Computed values

## cubic NaTaO3 in Pm-3m, uniaxial [001] strain of +1.5%
DFT (PBE) results
calculated band gap: 2.23 eV
experiment: unstrained NaTaO3 (orthorhombic, Pnma): band gap = 4.1 eV (direct)

## ordered Ga0.5Al0.5P in P-4m2, under biaxial strain of +1% in the (001) plane
MACE-MPA-0 (machine-learned potential) results
volume: 21.0 Å³/atom

## MnPtTe2 in Imm2, +3.6% equibiaxial strain in (001), other strain components zero
PET-OMat-S (machine-learned potential) results
energy relative to the unstrained cell: 24.67 meV/atom
mean in-plane stress, positive in tension: 4.486 GPa

## Cd3SSeTe in P3m1
HSE06 hybrid DFT results
calculated smallest direct gap: 0.820 eV

## GaAlAsSb in Pm
DFT (PBEsol) results
volume: 25.9 Å³/atom

## TiHf2O6 in C222, strained +3.6% in shear between [100] and [010]
DFT (PBEsol) results
energy relative to the unstrained cell: 1.541 meV/atom
shear stress: 0.603 GPa

## ordered Hf1.5Zr1.5O in C2
DFT (PBEsol) results
volume: 17.0 Å³/atom

## In3As2Sb in P2/m
rev-vdW-DF2 results
density of states within about 0.4 eV of the Fermi level: 0.520 states/eV per atom

## AuBiTe2 in P3m1
DFT (PBEsol) results
density of states within about 0.2 eV of the Fermi level: 0.289 states/eV per atom
mean Fermi velocity: 4.773 10⁵ m/s

## NaAs in P212121, at 1 GPa
DFT-LDA results
hole mass (harmonic mean over directions): 0.558 m_e

## MgGa2GeN4 in I-4
PET-MAD-S 1.6 (machine-learned potential) results
remark: without LO-TO splitting
highest zone-center phonon: 711 cm-1

## Hf3NbO8 in I-42m, uniaxial [001] strain of -1.5%
DFT (PBEsol) results
calculated band gap: 0.00 eV

## RbLaAu4O8 in I-4
DFT (PBEsol) results
volume: 14.3 Å³/atom

## ZnSiO3 in C2/m
MACE-MPA-0 (machine-learned potential) results
bulk modulus: 165 GPa
experiment: ZnSiO3 (ilmenite): bulk modulus = 216 GPa (K' assumed 4, static compression XRD)

## GaAl5P5Sb in Cm
PET-OMat-S (machine-learned potential) results
shear modulus (Hill average): 41.23 GPa
Young's modulus (Hill average): 104.1 GPa

## B3N2P in C2/m
rev-vdW-DF2 results
volume: 11.0 Å³/atom

## CsLi2Sb in Fm-3m
SCAN results
formation energy: -0.40 eV/atom

## MgSnGe2N4 in Cm
r2SCAN meta-GGA results
volume: 13.4 Å³/atom

## PbBVO5 in P3_1
PBE+U results
magnetic moment: 0.00 μB/atom

## Cu2AlSn in P-6m2
DFT-LDA results
remark: doubtful
density of states within about 0.2 eV of the Fermi level: 0.296 states/eV per atom

## ordered Ta0.5Nb0.5Bi in Imm2
PET-MAD-S 1.6 (machine-learned potential) results
shear modulus (Hill average): 64.62 GPa
Young's modulus (Hill average): 164.8 GPa
Poisson's ratio (Hill average): 0.275
longitudinal speed of sound in a polycrystal: 4.078 km/s
transverse speed of sound in a polycrystal: 2.272 km/s
elastic Debye temperature: 265.1 K

## ordered Sn0.2Si0.8C in R3m
DFT (PBE) results
formation energy: 0.05 eV/atom

## Ti2MnOs in Fm-3m, at 4.5 GPa
DFT (PBE) results
density of states within about 0.2 eV of the Fermi level: 0.647 states/eV per atom
mean Fermi velocity: 4.385 10⁵ m/s
spin polarisation near the Fermi level: -27.20 %
largest spin moment on one atom: 0.662 μB

## Te in Pm-3m
PBEsol+SOC results
density of states within about 0.2 eV of the Fermi level: 0.577 states/eV per atom
mean Fermi velocity: 14.18 10⁵ m/s